Computed values

Compound, Space group, Theory, Shear modulus G [GPa], Young's modulus E [GPa]
BaAgGe, Imm2, r²SCAN, 23, 59
VTaC₂, R3̄m, r²SCAN, 223, 533